Computed values

GFN1-xTB (tight binding) gives Br$_{Se}$ in 2H-WSe$_2$ (on 1 of 16 sublattice sites) a calculated gap between filled and empty levels of 0.000 eV.
rSCAN predicts that O$_{N}$ (next to 3 Hf and 3 Zr) in HfZrTiN$_3$ (P3m1) (on 1 of 12 sublattice sites) has a density of states within about 0.4 eV of the Fermi level of 0.354 states/eV per atom.